DFT results

[PET-MAD-S 1.6 (machine-learned potential)] Pb6SeSTe4 [C2/m]: E_f = -0.57 eV per atom
[vdW-DF-cx] Cd3BaTe4 [P4/mmm] (remark: doubtful: it includes the strain energy of another functional's geometry): E_f = -0.53 eV per atom
[PET-OMat-S (machine-learned potential)] AuTa2 [Fmmm]: E_f = -0.11 eV per atom
[DFT-HSE06] AlCaSi [Imma]: E_f = -0.31 eV per atom
[DFT-r2SCAN] Hg6STe5 [C222]: E_f = -0.19 eV per atom
[DFT-r2SCAN] AlMoSi [Fdd2]: E_f = -0.40 eV per atom
[PBEsol+D3(BJ)] SnP3 [Pmm2]: E_f = 0.01 eV per atom
[DFT-HSE06] ZnSiO3 [P-1]: E_f = -2.24 eV per atom [experiment: ZnSiO3 (phase not stated): formation enthalpy -294.6 kcal/mol, or -2.555 eV/atom (298 K)]